Calculated properties

asymmetric 26.5° grain boundary (7 -12 4)/(-13 -6 2) (Σ19) in CsCl-type NiAl
functional: PBEsol
remark: not checked against measurements
GB energy: 0.97 J/m2

bare (110) face of tungsten, reaction MoCl5 → MoCl4* + Cl* at a full inhibitor layer of aniline (bound by aniline → C6H6N* + ½ H2; 2.0 per nm²), 1.48 nm² cell, gas at 10 Pa
functional: transition-state theory on r2SCAN+rVV10
remark: not checked against measurements; an unconfirmed saddle; other bonds change too; with estimated vibrations
log10 of the site-normalized net reaction rate in s⁻¹ at 250 °C, with competing channels neglected: 4.1
log10 of the site-normalized net reaction rate in s⁻¹ at 400 °C, with competing channels neglected: 4.1
log10 of the site-normalized net reaction rate in s⁻¹ at 550 °C, with competing channels neglected: 4.0

OH/θ-TaN(0001) with a full monolayer of NH on the next-layer N positions, coverage 1.12 per nm², intact
functional: r2SCAN+rVV10
remark: not checked against measurements; an idealized termination; at best metastable, as a reacted form is lower in r2SCAN+rVV10; a bond of the surface opens
binding energy to the surface (negative if bound): -2.09 eV

gaseous C4F10, name: decafluorobutane
functional: ωB97M-V without VV10//ωB97X-D3(BJ)
magnitude of the dipole moment: 0.04 D
mean static electronic polarizability volume α′: 8.83 Å^3